* As1 Li2 Na1 (space group Fm-3m, #225): DFT-PBEsol elastic constant C44 31.75 GPa, Poisson's ratio (Hill average) 0.200, longitudinal speed of sound in a polycrystal 5.015 km/s, transverse speed of sound in a polycrystal 3.072 km/s, elastic Debye temperature 398.6 K
* Ca1 Cd2 Sb2 (space group P-3m1, #164): PET-OMAD-S (machine-learned potential) elastic constant C44 12.05 GPa, Poisson's ratio (Hill average) 0.316, longitudinal speed of sound in a polycrystal 3.349 km/s, transverse speed of sound in a polycrystal 1.736 km/s, elastic Debye temperature 190.9 K
* Al1 N4 Sc3 (space group I4/mmm, #139): PET-OMAD-S (machine-learned potential) elastic constant C44 174.3 GPa, Poisson's ratio (Hill average) 0.197, longitudinal speed of sound in a polycrystal 10.03 km/s, transverse speed of sound in a polycrystal 6.161 km/s, elastic Debye temperature 923.7 K
* C1 Si1 (space group P-6m2, #187): PET-OMAD-S (machine-learned potential) elastic constant C44 82.61 GPa, Poisson's ratio (Hill average) 0.210, longitudinal speed of sound in a polycrystal 11.07 km/s, transverse speed of sound in a polycrystal 6.701 km/s, elastic Debye temperature 995.7 K; vs measured: C1 Si1 (phase not stated): longitudinal speed of sound = 13.06 km/s, transverse speed of sound = 7.52 km/s (ceramic, 293 K, sintered), Debye temperature = 1200 K (298 K); C1 Si1 (α, P63mc): Poisson's ratio = 0.142 (ceramic, 298 K, sintered)
* Al3 As1 Sb2 (space group I-4m2, #119): PET-OMat-S (machine-learned potential) elastic constant C44 40.36 GPa, Poisson's ratio (Hill average) 0.254, Vickers hardness (empirical estimate) 4.760 GPa, longitudinal speed of sound in a polycrystal 4.913 km/s, transverse speed of sound in a polycrystal 2.820 km/s, elastic Debye temperature 307.5 K
* Al1 Rh1 Ru1 Ta1 (space group P4mm, #99): PET-OMat-S (machine-learned potential) elastic constant C44 89.42 GPa, Poisson's ratio (Hill average) 0.349, longitudinal speed of sound in a polycrystal 5.142 km/s, transverse speed of sound in a polycrystal 2.479 km/s, elastic Debye temperature 337.6 K
* Ag1 Au1 Li2 (space group Fm-3m, #225), on the lattice of AuAgZn2: vdW-DF-cx elastic constant C44 45.78 GPa, Poisson's ratio (Hill average) 0.320
* C1 N2 Ta2 V1 (space group P3m1, #156): SevenNet-0 (machine-learned potential) elastic constant C44 50.46 GPa, Poisson's ratio (Hill average) 0.348, longitudinal speed of sound in a polycrystal 5.801 km/s, transverse speed of sound in a polycrystal 2.798 km/s, elastic Debye temperature 425.6 K
* Cu1 Ir1 (space group P-6m2, #187): PET-OMAD-S (machine-learned potential) elastic constant C44 67.78 GPa, Poisson's ratio (Hill average) 0.329, longitudinal speed of sound in a polycrystal 4.810 km/s, transverse speed of sound in a polycrystal 2.429 km/s, elastic Debye temperature 345.1 K
* Heusler LiNi2Ge: DFT-r2SCAN elastic constant C44 110.5 GPa, Poisson's ratio (Hill average) 0.366
* Heusler ScNi2Sn: DFT-PBEsol elastic constant C44 80.81 GPa, Poisson's ratio (Hill average) 0.323, longitudinal speed of sound in a polycrystal 5.281 km/s, transverse speed of sound in a polycrystal 2.699 km/s, elastic Debye temperature 367.2 K
* Cd1 Ge1 Lu1 (space group P63mc, #186): MACE-MPA-0 (machine-learned potential) (remark: doubtful: it relaxed to a cell whose proportions differ from the given one's by over 8%) elastic constant C44 39.18 GPa, Poisson's ratio (Hill average) 0.308, longitudinal speed of sound in a polycrystal 3.283 km/s, transverse speed of sound in a polycrystal 1.728 km/s, elastic Debye temperature 205.9 K
* Al1 Ru2 Ta1 (space group P4/mmm, #123): MACE-MPA-0 (machine-learned potential) elastic constant C44 120.8 GPa, Poisson's ratio (Hill average) 0.289, longitudinal speed of sound in a polycrystal 6.223 km/s, transverse speed of sound in a polycrystal 3.393 km/s, elastic Debye temperature 458.4 K
* CuAl3 (space group I4/mmm): PET-OMAD-S (machine-learned potential) elastic constant C44 21.73 GPa, Poisson's ratio (Hill average) 0.361, longitudinal speed of sound in a polycrystal 5.564 km/s, transverse speed of sound in a polycrystal 2.595 km/s, elastic Debye temperature 354.6 K
* Al4 As1 P3 (space group P-4m2, #115): GFN1-xTB (tight binding) elastic constant C44 45.74 GPa, Poisson's ratio (Hill average) 0.284, Vickers hardness (empirical estimate) 5.311 GPa, longitudinal speed of sound in a polycrystal 6.610 km/s, transverse speed of sound in a polycrystal 3.630 km/s, elastic Debye temperature 433.6 K
* TaRhAl2 (space group P4/mmm): MACE-MPA-0 (machine-learned potential) elastic constant C44 106.7 GPa, Poisson's ratio (Hill average) 0.353, longitudinal speed of sound in a polycrystal 5.343 km/s, transverse speed of sound in a polycrystal 2.547 km/s, elastic Debye temperature 344.5 K